GGA-PBEsol predicts that BeZnS2 (space group P-4m2) has a bulk modulus of 88 GPa. MACE-MPA-0 (machine-learned potential) predicts that TaWMoRu (space group F-43m) has a bulk modulus of 294 GPa.